DFT results

We ran DFT-PBE on CaWO4 (I41/a) (biaxially strained by -3% in the (001) plane, cell otherwise fixed) and found that its direction-averaged in-plane stress σip (positive for tension) is -6.934 GPa.
When cubic perovskite SrTiO3 (biaxially strained by +3% in the (001) plane) is calculated with DFT-PBEsol, the direction-averaged in-plane stress σip (positive for tension) is 10.02 GPa.
We ran DFT-PBE on SiC7 (P-43m) (+2.4% biaxial strain in the (001) plane, other dimensions held) and found that its direction-averaged in-plane stress σip (positive for tension) is 18.57 GPa.
We ran rVV10 on Ge2Ga2Te5 (P-3m1) (biaxially strained by -2.4% in the (0001) plane) and found that its direction-averaged in-plane stress σip (positive for tension) is -1.889 GPa.
We ran DFT-PBEsol on gamma-Si3N4 (Fd-3m) (+1% biaxial strain in the (001) plane) and found that its direction-averaged in-plane stress σip (positive for tension) is 5.669 GPa.
We ran DFT-PBE on Ge2N2O (Cmc21) (+3% biaxial strain in the (001) plane, other dimensions held) and found that its direction-averaged in-plane stress σip (positive for tension) is 6.207 GPa.
When BaSrHf2O6 (P4/mmm) (biaxially strained by +2% in the (001) plane, cell otherwise fixed) is calculated with DFT-PBE, the direction-averaged in-plane stress σip (positive for tension) is 7.162 GPa.
We ran DFT-PBEsol on In3AlN4 (R3m) (-3% biaxial strain in the (10-10) plane, other dimensions held) and found that its direction-averaged in-plane stress σip (positive for tension) is -12.05 GPa.